Simulation summary

## WC (P-6m2), K migration by the vacancy mechanism, on W's site, paired with a vacancy of W
RPBE on r²SCAN geometries results
remark: the same calculation in r2SCAN missed its lab check; may not be converged with the cell's size
Q at fixed vacancy concentration: 1.81 eV

## Ge-Ge bond of GeH(GeH3)(OH)-GeH3, a cluster model of Ge, cleaved in water by acid hydrolysis with H3O⁺, reactants plus 3 explicit H2O, etchant conc. 1 M, direct non-adduct route
PBE0-D3(BJ)/SMD//B3LYP-D4 results
remark: this method missed its lab check; probably too high, as the hydronium must stay beside the bond; ωB97M-V's barriers for Ge and SiGe are far above those from measured etch rates
free energy of activation ΔG_act (25 °C, max. rise from reactants or any prior minimum): 168.3 kJ/mol
base-10 logarithm of the per-bond Eyring rate in s⁻¹ at 25 °C and an etchant concentration of 1 mol L⁻¹: -16.7

## cubic lanthanum(III) oxide, W_La, at the 24d position, 6 × O at ⟨d⟩ = 2.45 Å
HSE06 results
remark: spin-orbit coupling matters here, and is left out; less sure for a partly filled d or f shell; r2SCAN misplaces the host's 4f levels; a charge may not be stable; the host's gap may be too narrow
(3+/2+) CTL above the VBM: 3.27 eV
(3+/2+) CTL below the CBM: 1.68 eV
(2+/+) CTL above the VBM: 3.51 eV
(2+/+) CTL below the CBM: 1.43 eV
(−/2−) CTL above the VBM: 4.76 eV
(−/2−) CTL below the CBM: 0.18 eV

## a-InGaZnO (In:Ga:Zn = 3:1:1), O atom (neighbours Zn at 1.84 Å (which has 4 O), Zn at 1.89 Å (4 O), In at 2.09 Å (6 O)), non-defective cell, melt-quench realization 5, spectrum broadened by 1 eV, photon energies calibrated using the experimental ZnO peak
r²SCAN with a full core hole results
remark: such values missed their lab check; a learned potential made the glass
O K-edge absorption onset at a cross section of 0.25 Mb: 531.85 eV
spectral centroid E_c of the oxygen K-edge absorption in the range 528 to 548 eV: 538.66 eV
O K-edge XANES peak energy (peak 1 of 3): 534.2 eV
position of the 2nd of 3 oxygen K-edge absorption peaks: 540.0 eV
O K-edge XANES peak position (peak 3 of 3): 542.7 eV

## Cl on O's site in amorphous In-Zn oxide (In:Zn = 1:5), at an O site originally bonded to Zn at 1.96 Å, Zn at 1.98 Å, Zn at 2.00 Å, In at 2.23 Å
HISS results
remark: a learned potential made the glass; not checked against measurements; one site in one model
Fermi level, counted upwards from the conduction band minimum, at which the ion takes two electrons and parts into a neutral O vacancy and a distant ion (charge +1): 0.53 eV

## monoclinic hafnium dioxide, Ti_Hf-H_i pair, spin-polarized, total moment 0 μB at charge state -1 and 1 μB at charge state -2, not the lowest-energy structure but a metastable one at charge state -1
HISS results
remark: one charge is never the lowest (negative U); the pair isn't bound at some charges; such values missed their lab check
emission bandwidth at 0 K for electron capture by a center of charge -1: 0.63 eV

## OH-terminated bixbyite In2O3(111) with a bridging OH density of 3.4 nm⁻², O atom (in CH4InO; bonded to H and In; accepting an H bond from O) of the adsorbed product of the step O-InMe2* + H2O → O-InMe(OH)* + CH4 (earlier: InMe3 binds at O-H and loses Me as CH4), adsorbed at a surface density of 0.56 × 10¹⁴ per cm²
r²SCAN on r²SCAN+rVV10 geometries results
remark: the product may have lower forms
ground-state Bader charge of O: -1.31 e
Bader charge of O with the core hole (hole charge included): -0.79 e
gain in QTAIM electron population of the adsorbate due to the core hole (exaggerates the charge transfer): 0.19

## tetragonal (P42/nmc) ZrO2 with La on 6.25% of the cation sites, Sc on 6.25% of the cation sites and compensating vacancies on 3.12% of the O sites, stress-free, one quasi-random Zr28La2Sc2O62 cell
PBEsol results
remark: the same calculation in r2SCAN+rVV10 missed its lab check; the tetragonal cell is distorted, and is tetragonal only on average; the cell is held, and may deform if free; functionals disagree widely; the atoms moved further after the cell was relaxed, which leaves some stress
mean static relative permittivity at constant strain: 45.8
ε_min^S (static, smallest principal value): 28.2
intermediate principal component of the static permittivity tensor (clamped): 37.8
largest principal static dielectric constant at fixed strain: 71.5

## Al(CH3)2ClI* → Al(CH3)2I* + Cl* on D0₂₃-ZrAl3(110), Al-terminated
RPBE//rev-vdW-DF2 results
remark: this method puts whole depositions too far uphill
reaction energy with each species adsorbed separately: -0.07 eV

## near-interfacial aluminum vacancy in the Al2O3/Al0.25Ga0.75N(0001) system, 0.8 Å deep in Al0.25Ga0.75N from interface 1, the Ga-polar (0001) face of Al0.25Ga0.75N in contact with Al2O3, coordinated by 3 N and 1 O
r²SCAN results
remark: one site in one model; shallow levels aren't counted; the defect moves or rebonds away from this site; includes a wider rearrangement of the stack
stable defect charge at E_F − E_V = 0, with E_V that of Al0.25Ga0.75N: 3 e
stable charge state at the CBM of Al0.25Ga0.75N: -3 e

## a-InGaZnO (In:Ga:Zn = 3:2:1), In atom (bonded to 6 O at 2.12 to 2.31 Å), pristine, quenched model 5
r²SCAN results
remark: such values missed their lab check, which had only other elements; a learned potential made the glass
¹¹⁵In C_Q: -153 MHz
asymmetry parameter of the nuclear quadrupole interaction: 0.20

## hexagonal SiC (4H, P6₃mc) containing 3.8×10²⁰ Bi atoms/cm³ in place of 0.781% of the C atoms, neutral dopant in a periodic supercell, hexagonal site with 4 Si neighbors, undoped r2SCAN lattice parameters, 3m site symmetry, without SOC
r²SCAN results
remark: not checked against measurements; another form is close in energy, and other methods may prefer it; its carriers are neither clearly free nor bound
doping-induced energy shift of the lowest VBM sublevel, majority spin: -0.057 eV
spectral weight (SW) of the lowest-energy majority-spin level arising from VBM splitting: 76 %
dopant-induced shift ΔE of the second-lowest sublevel of the majority-spin valence-band edge: 0.502 eV
spectral weight of the second-lowest majority-spin level derived from the valence-band edge: 16 %

## ZrSiO4 (I41/amd), Sn on Si's site
r²SCAN results
remark: this charge state isn't settled
nearest-neighbor Sn-O distance (charge state +4): 1.90 Å
off-center distance of the Sn dopant, charge state +4: 1.72 Å
nearest-neighbor Sn-O distance (charge state +3): 1.89 Å
off-center distance of the Sn dopant, charge state +3: 1.44 Å
nearest-neighbor Sn-O distance (charge state 0): 1.89 Å
off-center distance of the Sn dopant, charge state 0: 0.01 Å

## hafnium zirconate (Pc), Mg_Hf-H_i pair, overall spin moment 1 μB when the defect charge is -2, 0 μB when it is -3
r²SCAN results
remark: one charge is never the lowest (negative U); the pair isn't bound at some charges; one vibration describes it poorly; the host also self-traps holes; from an extrapolated curve; such barriers missed their lab check, and real ones can be far lower
classical hole capture barrier at charge -3 from the configuration coordinate diagram: 0.08 eV
Marcus barrier for hole capture in charge state -3: 0.00 eV

## a-InGaZnO (In:Ga:Zn = 1:1:2), O atom (neighbours Ga at 1.91 Å (which has 4 O), Ga at 1.94 Å (4 O), Zn at 1.95 Å (4 O)), non-defective cell, melt-quench realization 6, spectrum broadened by 1 eV, photon energies calibrated using the experimental ZnO peak
LAK with a full core hole on r²SCAN geometries results
remark: such values missed their lab check; a learned potential made the glass
O K-edge absorption onset at a cross section of 0.25 Mb: 532.36 eV
spectral centroid E_c of the oxygen K-edge absorption in the range 528 to 548 eV: 538.40 eV
O K-edge XANES peak energy (peak 1 of 2): 534.3 eV
position of the 2nd of 2 oxygen K-edge absorption peaks: 542.2 eV

## reaction SiH(CH3)3* → Si(CH3)3* + H* on Ru(0001) precovered with 1.3 hfac per nm², 1.59 nm² cell, hfac: hexafluoroacetylacetonate
rev-vdW-DF2 results
remark: this method missed its lab check on clean surfaces' barriers; an adsorbed state may be short-lived; it may split as it lands; no saddle was found on the path
energy barrier of the proposed pathway from the adsorbed reactant: 0.02 eV

## a-HfO2-coated a-Al2O3, Al atom (bonded to 3 O at 1.84 to 1.85 Å; 1.8 Å from the defect's centre; at the interface) at an O vacancy (charge 0; 0.5 Å into the amorphous HfO2 from the interface) in a stack
HSE06 results
remark: one small model of the interface
ground-state Al partial charge from intrinsic atomic orbitals: 0.78 e

## Y-doped cubic SrTiO3 (Pm-3m) with 6.25% of the Sr sites substituted (1.0×10²¹ cm⁻³), periodically doped with neutral impurities, r2SCAN cell parameters from before doping, excluding SOC
TASK on r²SCAN geometries results
remark: not checked against measurements; forms that distort the whole host were lower
n/N_D: 1

## amorphous In-Zn mixed oxide with a molar In-to-Zn ratio of 2:1, In atom (neighbours O at 2.10, 2.19, 2.21 and 2.28 Å; H at 1.81 Å; nearest metal In at 3.02 Å; 1.81 Å from the defect) at an O vacancy holding two H (charge 0; as two H on metals; the missing O was bonded to 4 In; nearest metals In at 2.1 Å, In at 2.3 Å, In at 2.4 Å, In at 2.8 Å and Zn at 3.7 Å)
HSE06 ΔSCF on r²SCAN geometries results
remark: not checked against measurements; a learned potential made the glass
In 3d chemical shift in binding energy, referenced to the average of all In sites in the defect-free film: 0.18 eV

## bare rutile SnO2(110), ordered monolayer of the phosphonic acid C12H27O3P (R-PO(OH)2 → RPO3H* + H*, R = dodecyl, H* on a surface anion), 2.33 molecules per nm², 1 per cell
rev-vdW-DF2 results
remark: this kind of calculation missed its lab check; sensitive to the slab's thickness; such changes were mostly too negative; protons moved, so the layer isn't quite the equation's product
Φ_coated − Φ_uncoated (step in E_vac at zero band bending): -1.25 eV

## gaseous MoCl5(thf)⁻, triplet, anion of: pentachloro(tetrahydrofuran)molybdenum
ωB97X-D3(BJ) results
zero-point energy: 3.441 eV

## dicobalt hexacarbonyl tert-butylacetylene (CCTBA) on bare platinum (111), not dissociated, surface concentration 0.94E14 cm-2
r²SCAN+rVV10 results
remark: this method missed its lab check; the program warned about an electronic state; partly dissociated, with a bond stretched by over 18%; at best metastable, as a reacted form is lower in r2SCAN+rVV10
E_ads (negative for stable adsorption): -5.72 eV

## subsurface H_i at the Si/Ti-terminated C54-TiSi2(131) surface, axes a < b < c, the most weakly bound atom of an adsorbed layer of 9.5 H atoms/nm² (7 per cell), with the others left on the surface, most stable site up to 2.15 Å deep
r²SCAN+rVV10 on rescaled rev-vdW-DF2 geometries results
remark: the same calculation in rev-vdW-DF2 missed its lab check on pure metals
energy relative to adsorbed H: 0.74 eV

## reaction Pt(CH3)2(CO)2* → Pt(CH3)2(CO)* + CO* on Si-terminated PtSi(011) (axes b < a < c) precovered with 17.7 Pt per nm², cell cross-section 1.58 nm^2
RPBE//rev-vdW-DF2 results
remark: the clean surface's value is doubtful
difference in gas-referenced transition-state energy between the covered and clean surfaces (covered − clean): -1.11 eV

## reaction ScCp3* → Sc(cyclo[CCHCHCHCH])Cp2* + H* on Al/Sc-terminated Al3Sc(111) precovered with 2.5 (Cp) per nm², cell cross-section 2.03 nm^2
harmonic transition-state theory on RPBE//rev-vdW-DF2 results
remark: the surface itself rearranges; any barrier to entering the layer is left out; only an estimate, as no saddle converged; may be too fast, as any rise to the separated fragments isn't counted
log10 of the unblocked reaction probability per gas-surface encounter at 300 °C (no blocking by the layer): -20.2

## HfO2 (polar orthorhombic, No. 29) doped with Al and W on 12.5% and 6.25% of the cation sites respectively, fully relaxed Hf26Al4W2O64 supercell, one special quasi-random structure
PBEsol results
remark: not checked against measurements
polycrystalline bulk modulus in the Hill approximation: 148 GPa
isotropic aggregate shear modulus, (G_V + G_R)/2: 80 GPa

## the reaction O2* → 2 O* on Rh(211) precovered with 1.7 (MeCp) per nm², 1.78 nm² cell
rev-vdW-DF2 results
remark: this method missed its lab check on clean surfaces' barriers; the layer has a lower arrangement that the search missed; counts from the reactant's rearranged layer; the top may be too high, as its layer is in a higher form than the reactant's; any barrier to entering the layer is left out
transition-state energy relative to the gas-phase reactant: -2.19 eV

## interstitial Zr in amorphous HfO2, defect charge 0, energetically preferred site of each cell, arithmetic mean over cells
r²SCAN results
remark: not checked against measurements; a learned potential made the glass; charge or spin leaves the guest in some cells; the glass settled further in some cells
incorporation energy with respect to bulk Zr: 1.05 eV
incorporation energy relative to an isolated Zr atom: -4.62 eV

## SiH2I2 adsorbed on Co/Si-terminated CoSi(100) precovered with 0.6 iPr-dad per nm², 1.56 nm² cell, iPr-dad: 1,4-diisopropyl-1,4-diazabutadiene
r²SCAN+rVV10//rev-vdW-DF2 results
remark: the same calculation in rev-vdW-DF2 missed its lab check on clean surfaces; an adsorbed state may be short-lived; it may split as it lands; the slab's lower magnetic state isn't used
adsorption energy (negative values indicate binding): -2.83 eV

## LaAlO3 (amorphous), reaction Al-O + H2S → Al-SH + H-O of one molecule with one Al-O bond, at one 1.8 Å bond picked for a low transition state and for a low product, with the attacked Al bonded to 4 O, and the leaving O to 1 Al and 2 La at angles of 105° and 107° to the bond
r²SCAN on r²SCAN+rVV10 geometries results
remark: the same calculation in r2SCAN+rVV10 missed its lab check on reaction energies; a learned potential made the glass; other bonds change too; the search is unsure in glasses with a metal; the molecule falls apart with no barrier; the attacked bond doesn't fully break; includes a lasting rearrangement of the glass
reaction energy ΔE referenced to the isolated molecule and the bare glass, negative if favorable: 0.49 eV

## an extra Pt atom in fluorosilicate glass (SiOF) with 7% F, mean over cells' lowest sites
HSE06 on r²SCAN geometries results
remark: not checked against measurements; the glass is a bond-switching model
(2+/+) CTL above the VBM: 1.81 eV
(+/0) CTL above the VBM: 3.31 eV
(0/−) CTL above the VBM: 5.90 eV

## reaction AlH(CH3)2* → AlH(CH3)* + CH3* on Al/Ni-terminated NiAl(110) precovered with 3.2 PF3 per nm², cell cross-section 0.94 nm^2
rev-vdW-DF2 results
aluminum-carbon distance in the activated complex (bond being broken): 2.82 Å
modulus of the imaginary harmonic frequency of the transition structure on a rigid slab: 84 cm-1
total net Bader charge of the adsorbed species in the TS geometry: 0.05 e
ΔZPE‡ (forward): -0.04 eV